Computed values

freestanding (011)-oriented monoclinic HfO2 (P21/c) thin film with a thickness of 8 cation layers, 37 Å² surface cell, 4 H2O added to each of the top and bottom faces by r2SCAN on r2SCAN+rVV10 geometries (remark: the same calculation in r2SCAN+rVV10 missed its lab check) -> surface energy (mean of both faces, relative to the crystal and free H2O at 0 K) -0.54 J/m², energy change from the bare film (per H2O taken up, negative if favorable) -1.332 eV
freestanding (100)-oriented monoclinic ZrO2 (P21/c) thin film with a thickness of 6 cation layers, without adsorbed species by PBEsol on r2SCAN+rVV10 geometries (remark: not checked against measurements) -> surface energy (mean of both faces) 1.60 J/m², energy relative to the bulk monoclinic (P21/c) phase 460.1 meV per cation, magnitude of the difference between its faces' vacuum levels 0.00 eV
freestanding (001)-oriented Hf0.5Zr0.5O2 thin film 6 cation layers thick, cut from the ferroelectric orthorhombic Pca2_1 phase, polar axis: c, ordering: alternate Hf and Zr planes, adsorbates per 26 Å²: 1 OH⁻ on positive face, 1 H⁺ on negative face by LDA on r2SCAN+rVV10 geometries (remark: not checked against measurements) -> surface energy (mean of both faces, relative to the crystal and free H2O at 0 K) 1.30 J/m², energy relative to the bulk monoclinic (P21/c) phase and free H2O at 0 K 401.0 meV per cation, energy of the crystal that it was cut from relative to the bulk monoclinic (P21/c) phase 43.9 meV per cation